DFT results

compound, symmetry, system, theory, remark, result
CdHg4Se4Te, I-4m2, -, r2SCAN meta-GGA, -, volume 30.6 A^3/atom
2H-TaSe2, P63/mmc, "Pb substituting for Ta, 12.5% Pb", optB88-vdW, "doubtful: the cells may differ in a second way, such as a distortion that only some of them made, so their differences needn't come from the stated change", average DOS within approximately ±0.4 eV of the Fermi level 0.626 states/eV per atom
TaSb, "P213, No. 198", -, HISS, -, calculated bandgap energy 0.00 eV
VZrHf5Sb2, "Amm2, No. 38", -, r2SCAN meta-GGA, -, calculated bandgap energy 0.00 eV
KCl2, "C2/m, No. 12", "(010) slab, 8.7 Å thick film", DFT (PBEsol), -, ionization potential (IP) 6.07 eV
PtNa2Te2, "Cmc21, No. 36", "(100) slab, 7.8 Å thick film", PET-OMat-S (machine-learned potential), -, surface formation energy 0.47 J/m2
AlMnSi, "P4/nmm, No. 129", "(100) slab, 9.5 Å thick film", DFT (PBEsol), -, average nearest-neighbor distance 2.404 Å; distance between the top and bottom atomic planes of the slab 7.653 Å; shortest interatomic distance 2.350 Å
ordered Cd0.8Zn0.2S, "I-4, No. 82", "As incorporated on the S sublattice (As_S) (next to 4 Cd), 1 out of 15", DFT (PBEsol), "doubtful: the moment doesn't fit the electron count, so bands are partly filled on this k-mesh", calculated width of the largest electronic gap close to EF 0.804 eV; calculated electronic gap between occupied and empty levels 0.000 eV
CaKRbH4, "I4mm, No. 107", "neutral Ca-site vacancy (V_Ca), 35-atom host supercell", WC, -, calculated electronic gap between occupied and empty levels 0.030 eV
Pt5PdTe9S3, Cm, -, BEEF-vdW, -, average DOS within approximately ±0.4 eV of the Fermi level 0.338 states/eV per atom
Mo2Ag6O7F3Cl, "P3m1, No. 156", "H incorporated on the O sublattice (H_O) (site 2 of 3), 1 out of 14", DD-r²SCANH, doubtful, calculated width of the largest electronic gap close to EF 3.018 eV
W5V4Nb, "P4/mmm, No. 123", "(110) slab, 6.5 Å thick film", HSE06 hybrid DFT, -, calculated bandgap energy 0.00 eV